Calculated properties

r²SCAN+rVV10 run on C7H7IN2O (space group C2/c, monoclinic) finished: quadrupole coupling size (I) = 1769 MHz, highest NQR line (I) = 530 MHz
r²SCAN+rVV10 run on Na2LiLaCl6 (space group R3, rhombohedral) finished: quadrupole coupling size (La) = 10.4 MHz, highest NQR line (La) = 2.23 MHz
r²SCAN+U+rVV10 run on Tl2AgCrBr6 (space group P21/c, monoclinic) finished: quadrupole coupling size (Cr) = 0.711 MHz, highest NQR line (Cr) = 0.361 MHz
DFT-r2SCAN run on SrIrPdAl5 (space group Imm2) finished: quadrupole coupling size (Pd) = 21.3 MHz, highest NQR line (Pd) = 6.35 MHz
DFT-r2SCAN run on Ti9ZnGa2 (space group P4/mmm, tetragonal) finished: quadrupole coupling size (Ga) = 1.98 MHz, highest NQR line (Ga) = 0.990 MHz
DFT-r2SCAN run on Sc2NiPdGa4 (space group Amm2, orthorhombic) finished: quadrupole coupling size (Pd) = 66.0 MHz, highest NQR line (Pd) = 19.5 MHz
DFT-r2SCAN run on RbTa(AsO4)2 (space group C2/m, monoclinic) finished: quadrupole coupling size (Ta) = 568 MHz, highest NQR line (Ta) = 109 MHz, field gradient Vzz (As) = -12.9 ×10²¹ V/m², field gradient's asymmetry (As) = 0.15, quadrupole coupling size (As) = 96.9 MHz, highest NQR line (As) = 48.6 MHz
DFT-r2SCAN run on AuAlBi (space group P4/nmm, tetragonal) finished: quadrupole coupling size (Bi) = 191 MHz, highest NQR line (Bi) = 31.9 MHz
DFT-r2SCAN run on Pd5Cu2Bi (space group I4/mmm) finished: quadrupole coupling size (Bi) = 58.4 MHz, highest NQR line (Bi) = 9.73 MHz
r²SCAN+U+rVV10 run on VO(SO4)·5H2O (space group Pmn21, orthorhombic) finished: quadrupole coupling size (S) = 2.14 MHz, highest NQR line (S) = 1.17 MHz
r²SCAN+U+rVV10 run on CoCl2·6H2O (space group C2/m, monoclinic) finished: quadrupole coupling size (Cl) = 10.2 MHz, highest NQR line (Cl) = 5.12 MHz
DFT-r2SCAN run on Ba4La2RuSbO12 (space group C2/m, monoclinic) finished: quadrupole coupling size (Ru) = 5.33 MHz, highest NQR line (Ru) = 1.45 MHz, field gradient Vzz (Sb) = 0.34 ×10²¹ V/m², field gradient's asymmetry (Sb) = 0.96, quadrupole coupling size (Sb) = 4.43 MHz, highest NQR line (Sb) = 1.18 MHz